Q: What does rev-vdW-DF2 give for CH3Cl adsorbed on Mo(321)?
A: The shortest bond from adsorbate Cl to surface Mo is 2.55 Å, the longest C-H bond length within the adsorbate is 1.10 Å and the C-Cl bond length within the adsorbate is 1.87 Å.